Computed values

Within PBEsol (partly with r²SCAN force constants) + T-matrix and Boltzmann transport, a La-for-Al substitution (La$_\text{Al}$) in aluminum antimonide (AlSb) [F-43m, #216] (charge state 0, off-center La resembling a vacancy-interstitial pair, defect density 1e20 cm⁻³) (remark: the same calculation in r2SCAN missed its lab check) is found to have a mean defect-induced phonon scattering rate at 0.5 THz of 0.47 ns⁻¹, a mean defect-induced phonon scattering rate at 1 THz of 45 ns⁻¹, a mean defect-induced phonon scattering rate at 1.5 THz of 110 ns⁻¹, a mean defect-induced phonon scattering rate at 2 THz of 92 ns⁻¹ and a mean defect-induced phonon scattering rate at 3 THz of 76 ns⁻¹.
A Sn-for-Ga substitution (Sn$_\text{Ga}$) in indium gallium zinc oxide (ZnInGaO$_{4}$) [R3m, #160] (modeled as ordered, q = +1 defects at 1E20/cm³, no phonon scattering by electrons or holes) was studied in r²SCAN + T-matrix and Boltzmann transport (remark: this method missed its lab check on dopants that give free carriers; the defect's scattering is probably a little low; the real, disordered material conducts heat much less well), where its mean defect-induced phonon scattering rate at 1.5 THz equals 0.76 ns⁻¹.
A N interstitial defect (N$_\text{i}$) in beta-gallium oxide [C2/m, #12] (neutral charge state, 1 unpaired electron, defect concentration 1 × 10²⁰ cm⁻³) was studied in r²SCAN + T-matrix and Boltzmann transport (remark: this method missed its lab check; leaves out scattering by the defect's spin or reorientation; the longest shear waves are probably too slow), where its mean defect-induced phonon scattering rate at 1 THz equals 0.22 ns⁻¹.
Within r²SCAN + T-matrix and Boltzmann transport, a Cr-for-Ga substitution (Cr$_\text{Ga}$) in wurtzite gallium nitride [P6$_{3}$mc, #186] (charge state 0, 3 unpaired spins, defect concentration 1e20 cm⁻³) (remark: this method missed its lab check; leaves out scattering by the defect's spin or reorientation) is found to have a mean defect-induced phonon scattering rate at 1 THz of 0.37 ns⁻¹, a mean defect-induced phonon scattering rate at 1.5 THz of 2.2 ns⁻¹, a mean defect-induced phonon scattering rate at 2 THz of 8.8 ns⁻¹, a mean defect-induced phonon scattering rate at 3 THz of 57 ns⁻¹, a mean defect-induced phonon scattering rate at 4 THz of 44 ns⁻¹ and a mean defect-induced phonon scattering rate at 6 THz of 18 ns⁻¹.
Interstitial Zn in beta-Si3N4 [P63/m] (neutral, 1e20 defects/cm³) was studied in r²SCAN + T-matrix and Boltzmann transport (remark: this method missed its lab check; this method makes the pure crystal's conductivity far too high; rough, as an atom is too loosely held to be harmonic), where its mean defect-induced phonon scattering rate at 2 THz equals 1.3 ns⁻¹, its mean defect-induced phonon scattering rate at 3 THz equals 20 ns⁻¹, its mean defect-induced phonon scattering rate at 4 THz equals 32 ns⁻¹, its mean defect-induced phonon scattering rate at 6 THz equals 58 ns⁻¹, its mean defect-induced phonon scattering rate at 8 THz equals 66 ns⁻¹ and its mean defect-induced phonon scattering rate at 12 THz equals 130 ns⁻¹.
Within r²SCAN + T-matrix and Boltzmann transport, Mo on Zn's site in wurtzite ZnO [P63mc] (charge +3, 1 unpaired electron, no free-carrier scattering, 1e20 defects/cm³) (remark: this method missed its lab check on dopants that give free carriers; the defect's scattering is probably a little low; leaves out scattering by the defect's spin or reorientation) is found to have a mean defect-induced phonon scattering rate at 1.5 THz of 58 ns⁻¹, a mean defect-induced phonon scattering rate at 2 THz of 140 ns⁻¹, a mean defect-induced phonon scattering rate at 3 THz of 110 ns⁻¹ and a mean defect-induced phonon scattering rate at 4 THz of 100 ns⁻¹.